| Compound | Symmetry | Theory | Remark | Result |
|---|---|---|---|---|
| Ca6Mg2O | No. 225 | PET-OMAD-S (machine-learned potential) | - | bulk elastic modulus 27 GPa |
| RbFeSe2 | No. 15 | GGA-PBEsol | - | cell volume per atom 27.7 Å^3/atom |
| keutschite (AgCu2AsS4) | - | HISS+SOC | - | computed smallest valence-to-conduction band gap at the same k-point 1.714 eV |
| SnPbGe4S2Te4 | Cm | PET-OMAD-S (machine-learned potential) | without LO-TO splitting | highest phonon wavenumber at q = 0 (without LO–TO splitting) 195 1/cm |